Compound	System	Method	Remark	σ_peak (O K-edge absorption, 1st of 2 peaks) [Mb]	Peak absorption cross section at the oxygen K edge (2nd peak out of 2) [Mb]
amorphous InGaZnO4	O atom (neighbours Zn at 1.95 Å (which has 4 O), Zn at 1.97 Å (4 O), In at 2.14 Å (6 O), In at 2.28 Å (6 O)), defect-free, quenched sample 2, 1 eV broadening, energy scale calibrated to ZnO's measured peak	r2SCAN with a full core hole	not checked against measurements; a learned potential made the glass	0.75	1.12